Benchmark for Ca3Pd2 (R-3)

Lattice constant c
- expt.: 16.9 Å (hR45)
- calculated, DFT-r2SCAN: 16.89 Å

Lattice constant a
- expt.: 8.939 Å (hR45)
- calculated, DFT-r2SCAN: 8.92 Å